* monoclinic MgCd2Te3 (Cc, no. 9): HSE06 κph(300 K) along a from HSE06 Boltzmann transport calculations 4.79 W/mK, κL along b at 300 K (BTE, HSE06) 4.36 W/mK, lattice thermal cond. κ_latt ∥ c (T = 300 K, HSE06, Boltzmann eq.) 4.80 W/mK, Λ at κ_cum/κL = 0.5 (HSE06 phonon BTE, 300 K) 219.7 nm, mean phonon thermal conductivity κph at 300 K for isotopically pure material (Boltzmann transport, HSE06) 4.67 W/mK, four-phonon scattering rate normalized to the total rate for heat-carrying phonons at 300 K (BTE at the HSE06 level) 20.0 %